Simulation summary

compound & symmetry & functional & lowest zone-centre optic mode frequency (negative when imaginary) [cm-1] \\
\hline
NbLa6O12 & R-3, #148 & PBEsol & 88.18 \\
Sc3Te4 & C2/m, #12 & PBEsol & 71.46 \\
HfIn2O5 & Cmcm, #63 & MACE-MPA-0+D3(BJ) (machine-learned potential) & 71.16 \\
W3Nb4 & Cm, #8 & PET-OMAD-S (machine-learned potential) & 101.8 \\
TiVCrMn & F-43m & MACE-MPA-0 (machine-learned potential) & 205.8 \\
CuPt2Co & R3m, #160 & PET-OMat-S (machine-learned potential) & 52.34 \\
PdNiIn2Bi & P3m1 & MACE-MPA-0 (machine-learned potential) & 63.73 \\
SnInMg2Sr & I4mm, #107 & PBEsol & 69.73 \\